Computed values

Within LAK on r²SCAN geometries, an O atom (bonded to 3 Ga; 2.94 Å from the defect) at an O vacancy (charge 0; the missing O was bonded to 3 In and 1 Ga; nearest metals In at 1.5 Å, Ga at 1.8 Å, In at 2.6 Å, In at 2.7 Å and Ga at 3.2 Å) in underdense amorphous InGaZnO$_4$ of density 5.53 g/cm³ (remark: such values missed their lab check; a learned potential made the glass; includes a lasting rearrangement of the glass) is found to have a nuclear quadrupole coupling constant C_Q of ¹⁷O of 5.67 MHz.
C on O's site next to C on O's site in alpha-quartz SiO2 (P3221) (charge -1, C1 symmetry, local vibrational mode: the 2nd highest of 2, shared by the defect's C and C, in a phonon gap) was studied in r2SCAN meta-GGA (remark: its lab check passed, but had no case like this), where its harmonic frequency shift on substituting ³⁰Si for ²⁸Si at a neighboring site 1.80 Å from the defect C atom equals -4.3 1/cm.